Calculated properties

Within r²SCAN, monoclinic Ti8Pb7SiO24 in Cm is found to have a K_0 of 69 GPa.
tetragonal ZnCdHg2S4 in I-42m was studied in HSE06, where its p-type Fermi surface complexity factor calculated with the HSE06 hybrid functional equals 2.4, its hole mass m_h along the lowest-mass direction with the HSE06 hybrid functional equals 0.73 m0, its largest principal hole effective mass (HSE06) equals 0.86 m0, its smallest HSE06 direct gap between the top two valence bands near the band edge equals 0.00 eV, its assured HSE06 complexity factor for holes equals 2.4 and its assured HSE06 hole DOS effective mass equals 1.39 m0.